First-principles data

ScPtCuAl in F-43m was studied in r2SCAN, where its colour parameter L* equals 75, its CIELAB a* (+ red, − green) equals 12, its colour coordinate b* equals 17 and its chroma C* equals 21.
Within r2SCAN with spin–orbit coupling, Sr2Ti6O11N2 in Cm is found to have a magnitude of the valence-band spin splitting of 0.00 meV and a spin splitting Δ_CB of 0.00 meV.
Within r2SCAN, BaPtSi3 in I4mm is found to have a barium 5p occupation number per atom of 5.9, an occupied Ba 5p band center relative to the Fermi level of -13.05 eV, a platinum 5d occupation number per atom of 9.0, an occupied Pt 5d band center relative to the Fermi level of -4.14 eV, a silicon 3p occupation number per atom of 2.9 and an occupied Si 3p band center relative to the Fermi level of -3.61 eV.
BiSc2TeO8 in Cmmm was studied in r2SCAN, where its reflectivity for light of wavelength 450 nm equals 18 %, its reflectivity for light of wavelength 550 nm equals 13 %, its reflectivity for light of wavelength 633 nm equals 13 % and its reflectivity for light of wavelength 650 nm equals 15 %.
CsRb2GeF7 in P4/mbm was studied in r2SCAN, where its mean atomic volume equals 18 A^3/atom.
Within r2SCAN, SrAg2In in P6_3/mmc is found to have a mean atomic volume of 26 A^3/atom.
Ni2PdAs in Cmcm was studied in r2SCAN, where its ω_p equals 4.37 eV, its rms Fermi velocity ⟨v_F²⟩^(1/2) equals 4.53 ×10⁵ m/s, its λ × ρ_0 equals 12.2 ×10⁻¹⁶ Ω m², its smallest intraband plasma frequency equals 3.80 eV, its maximum plasma energy ħω_p equals 5.04 eV and its resistivity–mean free path product along the best axis equals 9.12 ×10⁻¹⁶ Ω m².
Within r2SCAN, LaLu3S6 in P21/m is found to have an electron band mass of 0.68 mₑ.
Within r2SCAN+U, SrCaCoO4 in P-1 is found to have a critical temperature for antiferromagnetic order of 30 K, a molecular-field ordering temperature of 61 K and a θ_CW of -32 K.
Within r2SCAN+U, FrV(PO4)2 in C2/m is found to have a vanadium 3d occupation number per atom of 2.8, a centre of gravity of the occupied V 3d states with respect to the top of the valence band of -4.46 eV, a phosphorus 3p occupation number per atom of 1.0, a centre of gravity of the occupied P 3p states with respect to the top of the valence band of -5.05 eV, an oxygen 2p occupation number per atom of 4.9 and a centre of gravity of the occupied O 2p states with respect to the top of the valence band of -2.95 eV.
LaIrPdSn2 in P4/nmm was studied in r2SCAN, where its colour parameter L* equals 75, its CIELAB a* (+ red, − green) equals -1, its colour coordinate b* equals 5 and its chroma C* equals 5.
Within r2SCAN+rVV10, Ca4Pd3Bi8 in P-4m2 is found to have an E_form of -0.6 eV per atom.
Ag5Sc2F12 in C2/m was studied in r2SCAN, where its density of states effective mass for electrons equals 17 mₑ, its conduction-band effective DOS at room temperature equals 1.8e+21 per cm³, its CB1–CB2 separation within the CBM spin channel equals 1.86 eV, its effective hole mass equals 7.5 mₑ, its effective hole mass for density of states calculations equals 12 mₑ and its effective density of states at the valence band edge at room temperature equals 9.9e+20 per cm³.
Within r2SCAN, Ti5Sn2 in C2/m is found to have a Fermi-level density of states of 0.73 per eV per atom.
Ag3Zn2Ga6 in R-3m was studied in r2SCAN, where its mean atomic volume equals 17 A^3/atom.
Rb3SbS3 in P2_13 was studied in r2SCAN+rVV10, where its centre of gravity of the occupied S 3p states with respect to the top of the valence band equals -1.22 eV.
SrPdAuGa2 in P4/nmm was studied in r2SCAN (remark: metallic, and in good metals electrons carry most of the heat), where its bulk modulus divided by modulus of rigidity equals 3.45, its speed of sound (longitudinal) equals 3.64 km/s, its shear-wave speed c_s equals 1.66 km/s, its mean acoustic wave velocity equals 1.88 km/s, its Debye characteristic temperature equals 203 K and its amorphous limit of the lattice thermal conductivity equals 0.51 W/m·K.
Within r2SCAN, CrCoAs in Pnma is found to have a mean Bader effective charge Q_B of Cr of 0.91 e, a mean Bader effective charge Q_B of Co of -0.05 e and a mean Bader effective charge Q_B of As of -0.86 e.
TlCoF4 in C2/c was studied in r2SCAN+U shifted to the HSE06 gap, where its refractive index n for 589 nm light polarised at 11° to the c axis equals 1.91, its index of refraction along b at a wavelength of 589 nm equals 1.93 and its real part of the refractive index at 589 nm with the electric field 10° off the a axis equals 2.06.
Within r2SCAN, Au6Ge2Bi in C2/m is found to have a C_abs/V of a small sphere in water (400–700 nm) of 12 μm²/μm³ and a C_abs/V of a small sphere in water (700–1350 nm) of 2.4 μm²/μm³.
Within r2SCAN, BaPd2Zn3 in Cmcm (remark: metallic, and in good metals electrons carry most of the heat) is found to have a bulk modulus divided by modulus of rigidity of 3.14, a speed of sound (longitudinal) of 3.77 km/s, a shear-wave speed c_s of 1.78 km/s, a mean acoustic wave velocity of 2.01 km/s, a Debye characteristic temperature of 220 K and an amorphous limit of the lattice thermal conductivity of 0.56 W/m·K.
Within r2SCAN+rVV10, CsLi2TeI in I4mm is found to have a valence-band hole effective mass within the ab plane of 1.1 mₑ and a m_h* (∥ c) of 27 mₑ.
Within r2SCAN, NaCl3 in Pm-3n is found to have a mean Bader effective charge Q_B of Na of 0.91 e and a mean Bader effective charge Q_B of Cl of -0.30 e.
NiCO3 in R-3c was studied in r2SCAN+U, where its mean Bader effective charge Q_B of Ni equals 1.42 e, its mean Bader effective charge Q_B of C equals 2.39 e and its mean Bader effective charge Q_B of O equals -1.27 e.